Simulation summary

Q: What does PBE give for Y2O3 [R-3c]?
A: The magnetization M is 0.00 Bohr magnetons per atom.

Task: estimate the r2SCAN result for YThN2 [I41/amd].
Answer: magnetization M 0.00 Bohr magnetons per atom

Task: estimate the r2SCAN result for ScP2 [Pnma].
Answer: magnetization M 0.00 Bohr magnetons per atom

Q: What does r2SCAN give for Ag5(PO4)Se [P4/nmm]?
A: The magnetization M is 0.00 Bohr magnetons per atom.

Task: estimate the r2SCAN+D4 result for NbI2Cl [C2/m].
Answer: magnetization M 0.00 Bohr magnetons per atom

Task: estimate the r2SCAN+rVV10 result for CsTi3Bi5 [P6/mmm].
Answer: magnetization M 0.00 Bohr magnetons per atom

Task: estimate the r2SCAN result for CuIrS3 [Cmc21].
Answer: magnetization M 0.00 Bohr magnetons per atom

Q: What does vdW-DF3-opt2 give for Ge2SeS [P21/m]?
A: The magnetization M is 0.00 Bohr magnetons per atom.

Q: What does r2SCAN+rVV10 give for PaCBr [P4/nmm]?
A: The magnetization M is 0.00 Bohr magnetons per atom.

Q: What does r2SCAN+rVV10 give for CsC2N3 [P-62m]?
A: The magnetization M is 0.00 Bohr magnetons per atom.

Q: What does r2SCAN+D4 give for (C4H4N2)(I2) [C2/m]?
A: The magnetization M is 0.00 Bohr magnetons per atom.

Task: estimate the r2SCAN result for Mn7Rh3 [I41md] (remark: the magnetic order is undecided).
Answer: magnetization M 0.40 Bohr magnetons per atom

Q: What does r2SCANh give for LaCuOS [P4/nmm]?
A: The magnetization M is 0.00 Bohr magnetons per atom.

Q: What does r2SCAN+rVV10 give for In2TeS2 [Cmc21]?
A: The magnetization M is 0.00 Bohr magnetons per atom.

Task: estimate the r2SCAN+U result for V3F8 [R-3].
Answer: magnetization M 0.64 Bohr magnetons per atom

Task: estimate the r2SCAN+D4 result for I7Cl [P1].
Answer: magnetization M 0.00 Bohr magnetons per atom

Task: estimate the r2SCAN result for Rb2NaGdCl6 [P21/c] (remark: the magnetic order is undecided).
Answer: magnetization M 0.70 Bohr magnetons per atom

Q: What does HSE06 give for Ag2BaSiTe4 [I-42m]?
A: The magnetization M is 0.00 Bohr magnetons per atom.

Q: What does PBE give for Mn3Pt4 [I4/mmm]?
A: The magnetization M is 0.00 Bohr magnetons per atom.

Q: What does r2SCAN give for ordered Na0.5Li0.5SrF3 [P21/c]?
A: The magnetization M is 0.00 Bohr magnetons per atom.

Q: What does r2SCAN+rVV10 give for CsK2H3 [Immm]?
A: The magnetization M is 0.00 Bohr magnetons per atom.

Task: estimate the r2SCAN result for Be3Ti5Ta2N9 [R3m].
Answer: magnetization M 0.00 Bohr magnetons per atom

Task: estimate the r2SCAN result for Na3Mn2SbO6 [C2/m].
Answer: magnetization M 0.00 Bohr magnetons per atom

Task: estimate the r2SCAN result for FePd5Si [P4/mmm] (remark: the magnetic order is undecided).
Answer: magnetization M 0.60 Bohr magnetons per atom

Q: What does r2SCAN+rVV10 give for TlNiCoSe2 [I-4m2]?
A: The magnetization M is 0.00 Bohr magnetons per atom.

Q: What does r2SCAN give for PdSeO4 [C2/c]?
A: The magnetization M is 0.00 Bohr magnetons per atom.

Task: estimate the PBE result for shandite-type Co3In2S2.
Answer: magnetization M 0.07 Bohr magnetons per atom

Task: estimate the r2SCAN+rVV10 result for Rb5Sc3Sb2Se10 [C2/m].
Answer: magnetization M 0.00 Bohr magnetons per atom

Task: estimate the PBE0 result for TlLu(CO3)2 [P21/m].
Answer: magnetization M 0.00 Bohr magnetons per atom

Q: What does PBE+D3 give for Li5AlTe4 [P21/m]?
A: The magnetization M is 0.00 Bohr magnetons per atom.

Q: What does r2SCAN+U+rVV10 give for Be2MnO3 [Cmc21]?
A: The magnetization M is 0.00 Bohr magnetons per atom.

Q: What does r2SCAN+U give for Co11VO16 [R-3m]?
A: The magnetization M is 0.00 Bohr magnetons per atom.